DFT results

tetragonal CCoRu₂Zr (space group P4/mmm) | r2SCAN+SOC | magnetic anisotropy energy density 0.18 MJ/m³ | anisotropy energy E_ani 0.072 meV per magnetic atom | μ₀H_a 2.1 T | hardness parameter κ 2.25 | upper limit of the energy product 9 kJ/m³
tetragonal HfMn₂Ti (space group P4/mmm) | r2SCAN+SOC | magnetic anisotropy energy density 0.37 MJ/m³ | anisotropy energy E_ani 0.075 meV per magnetic atom
orthorhombic CuGeNiS₄ (space group Imma) | r2SCAN+SOC | magnetic anisotropy energy density 0.038 MJ/m³ | anisotropy energy E_ani 0.028 meV per magnetic atom
rhombohedral Co₂Fe₇Zr₃ (space group R3̄m) | r2SCAN+SOC | magnetic anisotropy energy density -0.79 MJ/m³ | anisotropy energy E_ani -0.093 meV per magnetic atom